Calculated properties

Q: What does PBE give for LiLa$_2$Pt$_3$ in R$\bar{3}$m?
A: The volume is 19.8 Å³ per atom.